Compound  Space group  Theory  Remark  Highest phonon wavenumber at q = 0 (without LO–TO splitting) [1/cm]
Ca₃Be₂(HPO₄)₂(PO₄)₂·4H₂O  P1̄  DFT-r2SCAN  without LO-TO splitting  3491